Calculated properties

formula & case & functional & remark & segregation energy from the energetically most favorable site in bulk rhodium (negative if exothermic) [eV] \\
\hline
diffusion of In along the coincidence interface between Rh(111) and Ti-terminated TiN(111) & 16:13 supercell match, relative rotation 13.9°, with the strain (-0.4% and -0.4%) applied to TiN & RPBE & the same calculation in r2SCAN missed its lab check; an idealized interface; metastable, as the host can rebuild around the defect & -0.27 \\
diffusion of Re along the Σ11 (113)[1-10] symmetric tilt GB in fcc Rh & - & DFT-PBEsol & the same calculation in r2SCAN missed its lab check; not relaxed in its magnetic state & -0.02 \\
selenium diffusion along the CSL heterointerface of Rh(111) and Al-terminated α-phase Al2O3(0001) & 3:1 supercell match, relative rotation 30°, with the strain (-2.2% and -2.2%) applied to Al2O3 & RPBE & the same calculation in r2SCAN missed its lab check; an idealized interface; the cell's two interfaces act on each other across the thin layer & -0.93 \\